DFT results

crystal	space group	case	method	remark	result
beta-Si$_3$N$_4$	-	Mg$_\text{Si}$-v$_\text{N}$ associate, charge 0, spin 1/2, on the N site with 3 Si at a mean 1.73 Å, about Cs symmetry, nucleus: N with 3 Si at 1.69 to 1.76 Å, 1.69 Å from the atom with the most spin, mean of 2 alike	HSE	this charge is never the stable one	isotropic ¹⁴N hyperfine coupling a 5.35 MHz; axial ¹⁴N hyperfine coupling b (A∥ = a + 2b) 1.56 MHz; quadrupole coupling eQVzz/h of ¹⁴N -2.31 MHz; field-gradient asymmetry η 0.25; net spin on the atom (in its Voronoi cell) 0.028 electrons; net s spin on the atom (in its PAW sphere) 0.002 electrons
GaN	-	v$_\text{N}$-H$_\text{i}$ associate, charge +1, spin 1/2, about Cs symmetry, nucleus: N with 4 Ga at 1.90 to 1.96 Å, 3.89 Å from the atom with the most spin, mean of 2 alike	HSE	this charge is never the stable one	isotropic ¹⁴N hyperfine coupling a 3.49 MHz; axial ¹⁴N hyperfine coupling b (A∥ = a + 2b) 0.34 MHz; quadrupole coupling eQVzz/h of ¹⁴N 0.23 MHz; field-gradient asymmetry η 0.37; net spin on the atom (in its Voronoi cell) 0.006 electrons; net s spin on the atom (in its PAW sphere) 0.001 electrons
wurtzite AlN	P63mc	O on N's site next to a vacancy of Al, charge -1, spin 1/2, about C1 symmetry, nucleus: N with 3 Al at 1.80 Å, 3.45 Å from the atom with the most spin	HSE	-	isotropic ¹⁴N hyperfine coupling a 3.76 MHz; axial ¹⁴N hyperfine coupling b (A∥ = a + 2b) 2.54 MHz; quadrupole coupling eQVzz/h of ¹⁴N -0.34 MHz; field-gradient asymmetry η 0.56; net spin on the atom (in its Voronoi cell) 0.048 electrons; net s spin on the atom (in its PAW sphere) 0.002 electrons
Si2N2O	Cmc21	interstitial H, charge 0, spin 1/2, about Cs symmetry, nucleus: N with 3 Si at 1.72 to 1.73 Å, 2.55 Å from the atom with the most spin, mean of 2 alike	DD-PBE0 on HSE06 geometries	this charge is never the stable one	isotropic ¹⁴N hyperfine coupling a 6.08 MHz; axial ¹⁴N hyperfine coupling b (A∥ = a + 2b) 1.90 MHz; quadrupole coupling eQVzz/h of ¹⁴N -2.26 MHz; net spin on the atom (in its Voronoi cell) 0.030 electrons
sapphire (Al$_2$O$_3$)	-	C$_\text{Al}$-N$_\text{O}$ associate, charge +1, spin 1/2, about C1 symmetry, nucleus: N with 1 C at 1.33 Å and 2 Al at 2.05 to 2.13 Å, part of the defect and with the most spin	r2SCAN on HSE06 geometries	this charge is never the stable one; in a test radical the isotropic part was over 25% off the all-electron value	isotropic ¹⁴N hyperfine coupling a 44.3 MHz; axial ¹⁴N hyperfine coupling b (A∥ = a + 2b) 30.8 MHz